formula & system & theory & remark & result \\
\hline
near-interface V_O, SiO₂ on Si-strained Si₀.₇₅Ge₀.₂₅(001) & 5.7 Å into the amorphous SiO2 from interface 1, total charge 0, reaction: Si-Si + a free H atom → Si• + H-Si, or a bridge of H & RPBE & one path at one site in one model; the start is hardly a minimum; not checked against measurements & initial-state energy relative to the neutral site and a free H atom 0.12 eV \\
oxygen vacancy near the a-Al₂O₃/a-SiO₂ interface & 6.1 Å into the amorphous SiO2 from interface 1, total charge 0, reaction: among the atoms of Si-Si + a free H atom, a step that forms Si-H & DFT (r2SCAN) & one path at one site in one model; may include a change elsewhere in the stack; the start is hardly a minimum; not checked against measurements & initial-state energy relative to the neutral site and a free H atom -0.07 eV \\
oxygen vacancy near the a-HfO₂/a-SiO₂ interface (model 2) & 5.3 Å into the amorphous SiO2 from interface 1, total charge 0, reaction: Si-Si + a free H atom → Si• + H-Si, or a bridge of H & hybrid DFT (HSE06) & one path at one site in one model; not checked against measurements & initial-state energy relative to the neutral site and a free H atom 0.08 eV; E_TS vs. neutral site + free H atom 0.19 eV; E_final (ref. neutral site + isolated H atom) -1.60 eV \\
V_O near the SiO₂/GaN interface on the polar faces of GaN & 6.1 Å into the amorphous SiO2 from interface 1, the Ga face, (0001), of GaN against SiO2, total charge 0, reaction: Si-Si + a free H atom → Si• + H-Si, or a bridge of H & DFT (r2SCAN) & one path at one site in one model; the start was held apart, and is no minimum; not checked against measurements & initial-state energy relative to the neutral site and a free H atom -0.09 eV \\